DFT results

Compound	Space group	Method	Average nearest-neighbor distance at the 7-coordinate Sb site [Å]
Zn3Sb2S2Cl8	C2/m, monoclinic	PBEsol	2.807